DFT results

- Si0.5Ge0.5(100)-(2×1), with one Cl on each dimer atom versus amorphous SiO2 with 4.1 OH per nm², initial uptake of SiH4 with no inhibitor, p_precursor = 10 Pa: transition-state theory on ωB97M-V//r²SCAN+rVV10 (no better than guessing on published processes) (remark: r2SCAN+rVV10 missed its lab check on sticking probabilities; first steps on ideal surfaces, not a film's selectivity; one patch of a glass that a learned potential made; the limits are for a further step that takes 1 s or no time; the slab has a lower form; this approach missed its lab check on selectivity) lower-bound Δlog₁₀(uptake rate) at 400 °C (Cl-terminated SiGe minus SiO2) -5.0, lower-bound Δlog₁₀(uptake rate) at 500 °C (Cl-terminated SiGe minus SiO2) -6.0, lower-bound Δlog₁₀(uptake rate) at 600 °C (Cl-terminated SiGe minus SiO2) -6.8, upper bound on log10 of the uptake rate ratio of Cl-terminated SiGe to SiO2 at 400 °C 1.9, upper bound on log10 of the uptake rate ratio of Cl-terminated SiGe to SiO2 at 500 °C 1.8, upper bound on log10 of the uptake rate ratio of Cl-terminated SiGe to SiO2 at 600 °C 1.7